Computed values

rev-vdW-DF2 run on the reaction MoHCp(CO)* → MoH(CO)* + (Cp)* on Mo(110) (remark: the barrier may be too low, as DFT didn't follow the whole path; a much lower path may exist) finished: Mo-C distance in the transition state (breaking bond) = 2.94 Å, magnitude of the transition state's imaginary frequency (rigid slab) = 9 cm-1, net Bader charge on the adsorbate in the transition state = -1.97 e, zero-point correction to the forward barrier = -0.12 eV